Simulation summary

zinc-blende GaP, O–N complex (O_P–N_P), charge 0, spin 1/2, about Cs symmetry, nucleus: Ga with 1 N at 2.02 Å and 3 P at 2.38 to 2.40 Å, 3.35 Å from the atom with the most spin; r²SCAN on HSE06 geometries; ∫(ρ↑ − ρ↓) dV over the atom's Voronoi cell 0.016 electrons
Re diffusion in bulk Ru; RPBE (remark: the same calculation in r2SCAN missed its lab check); Re_Ru–V_Ru pair migration barrier 2.28 eV
SiH2I2 adsorbed on Si-terminated Mo3Si(110) precovered with 5.9 I per nm², 1.35 nm² cell; rev-vdW-DF2 (remark: this method missed its lab check on clean surfaces; an adsorbed state may be short-lived; it may split as it lands; it binds differently on the clean surface); shift in adsorption energy vs. the clean surface (positive if weaker) 1.48 eV
interstitial O in non-crystalline Ga-Zn oxide of metal ratio Ga:Zn = 5:1, site where it relaxes to a peroxide ion in the 0 charge state, with one O coordinated to Ga at 1.92 and 2.02 Å and the other to Zn at 1.99 Å and Ga at 2.05 Å; r2SCAN (remark: a learned potential made the glass; not checked against measurements, and a related check on crystals missed; the RPA puts such levels lower in energy; one site in one model); transition level ε(0/-2) measured down from the CBM 1.64 eV
amorphous mixed oxide of indium, gallium and zinc in the atomic proportions 5:1:3, In atom (bonded to 5 O and 1 H; to 5 O without the defect; 2.00 Å from the defect) at interstitial H (charge -1; as H on metal; nearest metals In at 1.8 Å, In at 2.0 Å, Zn at 2.5 Å, Zn at 2.7 Å and In at 2.9 Å); HSE06 on r²SCAN geometries (remark: such values missed their lab check, which had only other elements; a learned potential made the glass; usually not the lowest form at this charge); ¹¹⁵In NMR quadrupolar coupling parameter C_Q 204 MHz
a-InGaZnO4 (6.9 OH/nm²), reaction O-SiMe2(NMe2)* + H2O → O-SiMe2(OH)* + HNMe2 (co-reactant's ligand exchange; following O-H* + SiMe2(NMe2)2 → O-SiMe2(NMe2)* + HNMe2; the grafted Si is bonded to one O of the surface), 1.16 nm² surface cell; transition-state theory on rev-vdW-DF2//r²SCAN+rVV10 (remark: r2SCAN+rVV10 missed its lab check on barriers; a higher saddle may lie on the way; one patch of a glass that a learned potential made); log10(r/s⁻¹) per free site from the gas at 1 Torr and 100 °C -2.0; log10(r/s⁻¹) per free site from the gas at 1 Torr and 200 °C -1.3; log10(r/s⁻¹) per free site from the gas at 1 Torr and 300 °C -0.8; log10(r/s⁻¹) per free site from the gas at 1 Torr and 400 °C -0.5; log10(k/s⁻¹) for barrier crossing from an intermediate at 100 °C -0.2; log10(k/s⁻¹) for barrier crossing from an intermediate at 200 °C 2.4
excess oxygen atom in a-Mo36Si18N46, in one cell, at the most stable site, with nearby atoms Si 1.67, Mo 2.14, Mo 2.16, Mo 2.46 Å away, without zero-point energy; RPBE on rescaled r²SCAN geometries (remark: not checked against measurements; a most stable site has a host atom moved to another place, and a lower one may have been missed; a learned potential made the glass); energy change per atom on dissolving from triplet O2 gas into the most stable site -3.02 eV
cubic zinc-blende GaN with 4.17% of the cations substituted by Be and 4.17% by Zr, zero stress, one Ga44Be2Zr2N48 special quasirandom structure (SQS); r2SCAN (remark: not checked against measurements); energy difference from the wurtzite phase, E − E_wurtzite 25.8 meV per formula unit
amorphous In-Zn-O with In:Zn = 1:5, O atom (neighbours Zn at 1.88 Å (which has 3 O), Zn at 1.90 Å (4 O), Zn at 1.92 Å (4 O); 3.35 Å from the defect) at an O vacancy (charge 0; the missing O was bonded to 4 Zn; nearest metals Zn at 1.6 Å, Zn at 1.7 Å, Zn at 1.8 Å, Zn at 2.0 Å and Zn at 3.4 Å), 1 eV broadening, energies calibrated against the measured ZnO peak; r²SCAN with half a core hole (remark: not checked against measurements; a learned potential made the glass); O K-edge σ_abs at peak 1 of 4 0.74 Mb; O K-edge absorption cross section at the 2nd of 4 peaks 0.99 Mb; photoabsorption cross-section σ at the 3rd of 4 O K-edge peaks 0.52 Mb; O K-edge XAS intensity at the top of peak 4 of 4 (as a cross section) 0.49 Mb
germanium dangling bond with two Ge neighbors and one O neighbor, near the interface between Ge(001) and Al2O3, 0.3 Å into the Ge from interface 2, the lower (001) face of Ge against Al2O3, total charge 0, reaction: Ge-H + H′2 → Ge-H′ + HH′; HISS (remark: one path at one site in one model; not checked against measurements); relative energy of the initial configuration (zero: neutral passivated defect alone + gaseous H2) 0.27 eV; E_final − [E(isolated neutral passivated site) + E(H2, gas)] 0.27 eV
freestanding (101)-oriented tetragonal ZrO2 (P42/nmc) thin film with a thickness of 6 cation layers, indexed on a 3.6 × 3.6 × 5.2 Å cell, with 2 H2O taken up on each face, doped with 1 Si for Zr per 45 Å² cell, dopants in the middle layers; LDA on r²SCAN+rVV10 geometries (remark: not checked against measurements; sensitive to the arrangement of H); size of the change in the vacuum-level discontinuity caused by doping 0.00 eV
cubic NiSi2 [Fm-3m, No. 225], Cr diffusion by exchange with a vacancy, occupying the Ni lattice site, associated with a missing Ni atom; r2SCAN (remark: this method missed its lab check); activation energy for diffusion with a frozen-in vacancy concentration 3.41 eV
monoclinic HfO2, Ti–C complex (Ti_Hf–C_O), charge -1, spin 1/2, on the O site with 4 Hf at a mean 2.20 Å, about C1 symmetry, nucleus: Ti with 6 O at 1.93 to 2.36 Å and 1 C at 1.98 Å, part of the defect, 1.98 Å from the atom with the most spin; HSE06 (remark: not checked against measurements; this charge is never the stable one); nuclear quadrupole coupling constant CQ of ⁴⁷Ti -55.0 MHz; EFG asymmetry parameter η 0.45
interstitial N near the interface of SiO2 on Si3N4, 1.1 Å into the amorphous SiO2 from interface 2, bonded to 1 N + 1 Si at charge +1, bonded to 3 Si at charge -3; HSE06 (remark: one site in one model; the defect moves or rebonds away from this site); net spin magnetic moment in charge state -3 0.00 Bohr magnetons; nearest-neighbor distance of the N atom, to Si, charge state -3 1.670 angstrom; IAO charge of the N atom, charge state -3 -1.17 e
dimerized Si0.5Ge0.5(100)-(2×1) with all dimer atoms singly capped by chlorine, etch step (*Ge)GeCl3 + *Si-Cl → *Ge-*Si + GeCl4(g), where the two that stay were already bonded before the step (GeCl4 leaving, with a neighbour's Cl; once the site has reacted with 2 HCl), cleaving the 2.49 Å bond of the Ge initially bound to Cl (2.15, 2.15, 2.16 Å) and a second Ge (2.49 Å), 1.22 nm² slab cell; HSE06-D3(BJ)//r²SCAN+rVV10 (remark: not checked against measurements; includes the strain of a crowded layer; one random arrangement of the alloy); reaction energy (to the separated products, at the best site found) 1.93 eV
atomic Si adsorbed on stepped Mo(321), Si coverage 1.8 atoms/nm², lowest-energy site; rev-vdW-DF2 (remark: this method missed its lab check on pure metals); Si adsorption energy relative to bulk Si, negative when exothermic -1.56 eV